First-principles data

monoclinic PtGeSe$_{3}$ in C2/m, valence-band holes; HSE06 + SOC; Seebeck coefficient at 600 K and a carrier concentration of 1e+18 cm⁻³ 564 μV K⁻¹; Seebeck coefficient at 600 K and a carrier concentration of 1e+19 cm⁻³ 367 μV K⁻¹; Seebeck coefficient at 600 K and a carrier concentration of 1e+20 cm⁻³ 177 μV K⁻¹; Seebeck coefficient at 600 K and a carrier concentration of 1e+21 cm⁻³ 42 μV K⁻¹
orthorhombic BaPb in Cmcm, n-type carriers; HSE06 + SOC; Seebeck coefficient at 900 K and a carrier concentration of 1e+18 cm⁻³ -18 μV K⁻¹; Seebeck coefficient at 900 K and a carrier concentration of 1e+19 cm⁻³ -18 μV K⁻¹; Seebeck coefficient at 900 K and a carrier concentration of 1e+20 cm⁻³ -20 μV K⁻¹; Seebeck coefficient at 900 K and a carrier concentration of 1e+21 cm⁻³ -31 μV K⁻¹